* 8-formula-unit anatase TiO<sub>2</sub> cell containing 1 In_Ti and 1 Cl_O, stress-free P1 structure, lowest-energy arrangement identified, parent anatase axes, a ≤ b: DFT (LDA) (remark: the same calculation in r2SCAN+rVV10 missed its lab check; functionals give different forms of the anatase cell; functionals disagree on how polar it is; the cell is polar, so this may be a frozen ferroelectric's response; one mode may be slightly unstable) soft phonon frequency for polarization along c 279 cm^-1, c-axis soft-mode contribution normalized to the c-axis ionic dielectric constant 0.11